rev-vdW-DF2 predicts that (CH3)2NNH2 adsorbed on the Mo(110) surface precovered with 1.8 × 10^14 CH2CHCHCH2/cm² (in-plane cell area 1.12 nm²) (remark: this method missed its lab check on clean surfaces) has an adsorption energy (negative if bound) of -1.37 eV and a change in adsorption energy from the clean surface (positive if weaker) of 0.41 eV.

ωB97X-D3(BJ) predicts that the entrance-channel complex of the gas-phase MoCl4 + SiH4 → MoH(SiH3)Cl4 oxidative addition (triplet spin state) has a Si-H distance (bond that the reaction breaks) of 1.51 Å, a Si-H Mayer bond order (bond that the reaction breaks) of 0.69, a Mo-Si distance (bond that the reaction forms) of 3.17 Å, a Mo-Si Mayer bond order (bond that the reaction forms) of 0.19, a Mo-H distance (bond that the reaction forms) of 2.01 Å and a Mo-H Mayer bond order (bond that the reaction forms) of 0.23.

transition-state theory on ωB97M-V//r²SCAN+rVV10 gives the reaction O-H* + SiMe2(tBu)(NMe2) → O-SiMe2(tBu)* + HNMe2 (SiMe2(tBu)(NMe2) = (tert-butyl)(dimethylamino)dimethylsilane) on amorphous Al2O3 with 7.2×10¹⁴ OH/cm² (1.11 nm² supercell, gas pressure 10 Pa) (remark: r2SCAN+rVV10 missed its lab check on sticking probabilities; one patch of a glass that a learned potential made; the saddle may be that of another motion; the slab has a lower form) a log10 of the net rate per site in s⁻¹, ignoring competing reactions (150 °C) of -6.9, a log10 of the net rate per site in s⁻¹, ignoring competing reactions (250 °C) of -6.3, a log10 of the net rate per site in s⁻¹, ignoring competing reactions (350 °C) of -5.9 and a log10 of the net rate per site in s⁻¹, ignoring competing reactions (450 °C) of -5.7.

DFT-LDA gives a stack of MoSe2, WSe2 and WSe2 (bottom to top) in AbA CaC BcB stacking (anion positions in capital letters, lowest plane first, strained to remove the lattice mismatch) (remark: not checked against measurements) a lattice constant of 3.250 Å, an electrostatic potential step (vacuum above minus below) of 178.9 mV and an out-of-plane 2D polarization (positive upward) of 1.584 pC/m.

r²SCAN+rVV10 gives the polar o-phase of HfO2 (Pca2₁) ((011) thin film under -2% epitaxial strain, equal biaxial, single-domain, Cartesian 1 along the longest lattice vector, 3 along +P with fluorite as the zero of polarization) (remark: not checked against measurements) a piezoelectric constant e33 of -1.45 C/m², a piezoelectric constant e31 of -0.99 C/m², a piezoelectric constant e32 of -1.28 C/m², a piezoelectric constant e15 of -0.03 C/m² and a piezoelectric constant e24 of 0.79 C/m².

rev-vdW-DF2 predicts that the reaction Al(C2H5)2(hfac)* → Al(C2H5)2* + hfac* on Al-terminated θ-CuAl2(001) (hfac: hexafluoroacetylacetonate) (remark: the barrier may be too low, as DFT didn't follow the whole path; DFT didn't follow the whole path) has a Al-O distance in the transition state (breaking bond) of 2.73 Å, a magnitude of the transition state's imaginary frequency (rigid slab) of 39 cm-1, a net Bader charge on the adsorbate in the transition state of -2.03 e and a zero-point correction to the forward barrier of -0.05 eV.

r²SCAN+rVV10 predicts that an unsupported 2-cation-layer ZrO2 (001) slab cleaved from the monoclinic P21/c phase (bare slab, in-plane cell relaxed, areas from the unrelaxed cell) (remark: this method missed its lab check; the film left that phase as it relaxed, and what it became depends on the search) has a change from the bulk in the spacing between cation layers 1 and 2 (counted from the surface, mean of both faces) of -7.5 %.

hybrid DFT (HSE06) predicts that wurtzite-phase ZnO in which selenium occupies 4.17% of the anion positions (Zn48O46Se2 supercell, zero stress) (remark: this method missed its lab check) has a theoretical band gap (counting any defect levels) of 2.23 eV.